Sn2GeTe3 [P3m1] (temperature: 300) was studied in r²SCAN, where its c-axis phonon thermal conductivity κ_ph at T = 300 K (Boltzmann transport equation, r²SCAN meta-GGA) equals 0.80 W m-1 K-1. silicon carbide [Pnnm, orthorhombic] was studied in a calculation of effective masses (r²SCAN on HSE06's structure, without spin-orbit coupling), where its effective electron mass m_n* in the direction of lowest mass equals 0.28 m0, its heaviest principal electron mass equals 0.44 m0, its electron density-of-states effective mass equals 0.59 m0, its vertical energy gap from the conduction band edge to the next band up equals 0.83 eV, its minimum energy separation to the next conduction band for states near the CBM equals 0.51 eV and its abs(E_c↑ − E_c↓) equals 0.00 eV. As measured, SiC (alpha, wurtzite, P63mc) has an electron mass of 0.6 m_e (300 K). A-lanthana was studied in r²SCAN, where its computed energy gap equals 4.23 eV. Measurements on La2O3 (P-3m1) find a band gap of 5.5 eV. Within r²SCAN, intermetallic Pd2Ag2Zn [I4/mmm, tetragonal] (spin-orbit: if heavy) is found to have a r2SCAN electron-phonon resistivity at 300 K in the lowest-resistivity direction, including any SOC correction of 2.66 uOhm cm, a ratio of worst-direction to best-direction resistivity in r2SCAN, after any SOC correction of 1.02, a phonon contribution to the resistivity at 77 K from Ziman's formula with the r2SCAN functional and any spin-orbit coupling (SOC) correction of 0.49 uOhm cm, a relative increase in electron-phonon resistivity with temperature at 300 K in r²SCAN (spin-orbit correction included, if any) of 0.352 % per K, a Drude relaxation time at 300 K of 37.7 fs and a plasma energy ħω_p (r2SCAN) of 6.93 eV.